[r2SCAN] MnP-type NiSi [Pnma]: shear modulus = 93 GPa, Young's modulus = 238 GPa; vs measured: NiSi (Pnma): Young's modulus = 132 GPa (average in polycrystalline thin film)